Calculated properties

thermal atomic layer deposition of MoSi2 on the Si-terminated (10-11) surface of hexagonal MoSi2 using sequential Mo(C6H6)2, SiCl4 and H2 pulses, doses: 10 Pa for 2 s then 100 Pa for 10 s then 100 Pa for 10 s, with 5 s purges
functional: a mean-field microkinetic model on rev-vdW-DF2 (worse than guessing on published processes)
remark: this model missed its lab check; the model has no sink for the precursor's carbon, so any that stays limits growth; no growth of MoSi2, with solid C favoured; that may be false, as this functional puts deposition too far uphill
net Mo growth per cycle at 300 °C: 0.011 atoms/nm²
net Si growth per cycle at 300 °C: 0.032 atoms/nm²
net Mo growth per cycle at 400 °C: 0.067 atoms/nm²
net Si growth per cycle at 400 °C: 0.13 atoms/nm²